HSE06 run on orthorhombic Nb1 O6 Rb2 Ta1 (space group Imm2), under +2.25% shear between [010] and [100] finished: computed smallest direct gap = 3.851 eV, energy relative to the unstrained cell = 2.260 meV/atom, shear stress = 2.390 GPa
r2SCAN+D3(BJ) run on trigonal As1 Br1 Te1 (space group P3m1) finished: volume = 28.7 Å³/atom